compound & symmetry & case & theory & remark & result \\
\hline
Mn3Ga2Al2 & C2/m & - & LDA & doubtful: it includes the strain energy of another functional's geometry & energy of formation -0.11 eV per atom \\
MgAl2Se4 & P-42m & arsenic atom occupying a selenium lattice site (As_Se), site fraction 1/16 & HSE12 & - & calculated widest gap near the Fermi level 1.972 eV; calculated gap between filled and empty levels 1.972 eV; net spin moment of the cell 1 μB; largest spin moment on one atom 0.430 μB \\
NbVSb4 & Cm & (010) surface plane, slab thickness = 7.2 Å & vdW-DF2 & doubtful: it includes the strain energy of another functional's geometry & surface energy 0.76 J/m² \\
L12 TiRh3 & - & copper atom occupying a titanium lattice site (Cu_Ti), site fraction 1/8 & GGA-PBEsol & - & density of states within about 0.4 eV of the Fermi level 0.945 states/eV per atom \\